Compound; Space group; System; Method; Remark; Result
La3CoSn7 intermetallic; Amm2, orthorhombic; -; r2SCAN+rVV10; -; K_0 68 GPa
rhombohedral perovskite BaCeO3; -; -; r2SCAN+rVV10; no self-trapped carrier was found; self-trapping energy E_ST of a hole 0.00 eV
Fe2Pt intermetallic; I4_1/amd, tetragonal; (001) face; DFT-r2SCAN; -; WF 4.61 eV
Cu5Au4Al intermetallic; P-1, triclinic; -; r2SCAN+rVV10; -; mean atomic volume 14.0 Å³ per atom
Ag2 C3 Se3; P-1, triclinic; (111) face; the study of adsorption in HSE06+D4 (starting from r2SCAN's structures); -; "ΔE_ads of H (HSE06-D4) 0.14 eV; ΔE_ads(CO) at the HSE06-D4 level -0.35 eV; E_ads(H) − E_ads(CO) (HSE06+D4) 0.49 eV"
BaGdO3; R-3c; interstitial F; DFT-r2SCAN; with one O atom pushed out of its site, with the framework broken; F–host binding energy for a single guest atom 3.46 eV
Ru5Rh; Cm; -; DFT-PBEsol; -; mean atomic volume 13.3 Å³ per atom
FeCoPt2 intermetallic; P4/mmm, tetragonal; -; DFT-r2SCAN; -; "crystallographic density D_x 15.36 g/cm3; ΔE vs. competing phases -27 meV per atom; cohesive energy of the solid 5.48 eV per atom; density of states at the Fermi level 0.42 per eV per atom"
BaGeO3; P212121; -; r2SCAN+rVV10; -; mean atomic volume 16.7 Å³ per atom
SrGeSe2; Pmc21; -; DFT-HSE06; -; computed bandgap 1.17 eV
ordered Rb1.5Na0.5MoO4; P-3m1, trigonal; -; DFT-r2SCAN; -; mean atomic volume 18.3 Å³ per atom
C1 S1 Y2; R-3m, rhombohedral; -; DFT-HSE06; -; "computed smallest direct gap 0.71 eV; computed electronic band gap E_g with SOC included 0.38 eV"